Calculated properties

formula, symmetry, system, method, average volume per atom [Å³ per atom]
orthorhombic Sc4S3, Cmmm, "(001) biaxial strain, ε = -3%", PBEsol, 17.8
Cs2Cu2ZrTe4, P2, C222 order with 100% unlike pairs, PET-OMAD-S (machine-learned potential), 32.3
cubic ZnSbAs, P213, at p = 1 GPa, PET-OMat-S (machine-learned potential), 22.2
orthorhombic Ta5WNb6, Immm, -, r2SCAN+rVV10, 17.7